Computed values

| formula | symmetry | case | method | remark | result | lab value |
|---|---|---|---|---|---|---|
| Sn3SiO8 | C2, no. 5 | - | DFT (PBE) | - | reciprocal of the direction-averaged inverse hole effective mass 2.323 m₀ | - |
| YScAlN3 | C2/m, no. 12 | - | DFT (PBE) | - | average electron effective mass 0.30 m₀ | - |
| CsRbI2 | P-3m1, no. 164 | - | DFT (PBEsol) | - | reciprocal of the direction-averaged inverse hole effective mass 1.143 m₀; arithmetic mean of the Voigt and Reuss shear moduli 4.36 GPa; E_Hill 11.47 GPa; C11 13.22 GPa; C12 8.50 GPa | - |
| CdZnO2 | R3m, no. 160 | - | SevenNet-l3i5 (machine-learned potential) | - | ΔEf -1.17 eV per atom | - |
| PbSi3 | R3m, no. 160 | on the lattice of SnSi3 | DFT (PBEsol) | - | lowest ω_opt(Γ) (< 0 if imaginary) 49.23 cm^-1 | - |
| TiVO3 | R3c, no. 161 | - | DFT (PBE) | not the ground state | density 4.745 g/cm3; average nearest-neighbor distance 1.986 angstrom; unit-cell edge length a 5.005 angstrom; c-axis lattice parameter 14.21 angstrom; average distance from the V site to its 6 nearest neighbors 2.035 angstrom | - |
| Heusler TiCo2Mn | Fm-3m, no. 225 | - | r2SCAN meta-GGA | doubtful | DOS near EF (about ±0.2 eV) 0.349 states/eV per atom; mean magnitude of the group velocity on the Fermi surface 4.036 10⁵ m/s; spin polarization near EF 78.50 %; arithmetic mean of the Voigt and Reuss shear moduli 95.74 GPa; E_Hill 240.6 GPa; C11 256.0 GPa | - |
| MnPSe3 | - | 2D form, on the lattice of MnPS3 | DFT (PBEsol) | - | work function Φ 4.66 eV | - |
| InAl3O6 | R3 | - | MACE-MPA-0 (machine-learned potential) | - | arithmetic mean of the Voigt and Reuss shear moduli 109.0 GPa; E_Hill 277.3 GPa; C11 382.7 GPa; C12 153.5 GPa; C13 105.4 GPa; C33 338.7 GPa | - |
| PbSe | Cmcm, no. 63 | - | DFT-LDA | - | ΔEf -0.49 eV per atom | PbSe (Fm-3m): formation enthalpy -102.9 kJ/mol (298 K) |
| MoSe2 | - | 2D form, +0.5% biaxial strain in its plane | revPBE | - | strain energy 0.606 meV/atom; average in-plane stress (tensile positive) 0.580 N/m | - |
| TaP | P-6m2, no. 187 | - | DFT (PBEsol) | - | density 11.37 g/cm3; average nearest-neighbor distance 2.518 angstrom; unit-cell edge length a 3.282 angstrom; c-axis lattice parameter 3.317 angstrom; average distance from the Ta site to its 6 nearest neighbors 2.518 angstrom | TaP (I41md): density 11.143 g/cm³ (X-ray) |
| GeSiO4 | Cmmm, no. 65 | - | DFT (PBEsol) | - | average electron effective mass 0.34 m₀ | - |
| NbRu | P4/mmm, no. 123 | -0.5% uniaxial strain along [110] | DFT (PBEsol) | - | DOS near EF (about ±0.2 eV) 1.151 states/eV per atom; mean magnitude of the group velocity on the Fermi surface 4.695 10⁵ m/s; strain energy 0.263 meV/atom; axial stress under uniaxial loading (tensile positive) -0.839 GPa | - |
| W4S7Se | P3m1, no. 156 | - | GLLB-SC | - | average electron effective mass 0.57 m₀ | - |
| NiAg3In8 | C2, no. 5 | -0.5% uniaxial strain along [001] | DFT (PBEsol) | - | unit-cell edge length a 8.739 angstrom; b lattice parameter 6.757 angstrom; c-axis lattice parameter 8.628 angstrom; density 8.677 g/cm3; average nearest-neighbor distance 2.779 angstrom; minimum distance from In to its nearest neighbors 2.724 angstrom | - |